* triclinic Mg₄TiN₄ (space group P1̄): r²SCAN density 3.13 g/cm³, energy above competing phases 34 meV/atom, cohesive energy 4.58 eV/atom
* Sr2Pt8P (space group Amm2): r²SCAN density 14.33 g/cm³, energy above competing phases -38 meV/atom, cohesive energy 5.56 eV/atom, states at Fermi level 0.40 per eV per atom